Compound, Case, Method, Remark, Result
a shorted capacitor of wurtzite Al0.67Sc0.33N (0001) between Pt(111) electrodes, "8 cation planes thick, ordered alloy with zigzag chains of the rarer cation, fcc Pt strained to fit the film, abrupt single-domain model, with Mo in place of the metal of the electrode's first plane at its top interface, at the bottom electrode", r²SCAN+rVV10, this method missed its lab check; an electrode reconstructed; includes any change in the interface's bonding, change in the electron barrier on polarization switching (pointing away from the electrode minus toward it) -0.47 eV; effective screening length -0.019 Å
cubic ZnS (F-43m) with Cl on 6.25% of the S sites (1.6×10²¹ cm⁻³), "periodic array of neutral dopants, at the undoped r2SCAN lattice, no spin-orbit coupling", r2SCAN meta-GGA, not checked against measurements, Fermi level above the conduction band edge (undoped host with as many electrons in rigid bands) 1.178 eV; density of states at the Fermi level (undoped host with as many electrons in rigid bands) 8.2e+21 per eV per cm³